r2SCAN+rVV10 gives BiCmBr6 (P-31c) a volume of 35.5 Å³/atom. r²SCAN predicts that Mn7Ir6 (I4/mmm) has a magnetic moment of 0.00 μB/atom.